Calculated properties

We ran rSCAN on monoclinic SnK₂Cl₆ (remark: doubtful: it includes the strain energy of another functional's geometry) and found that its structural energy difference relative to the P4/mnc form is -3.37 meV per atom.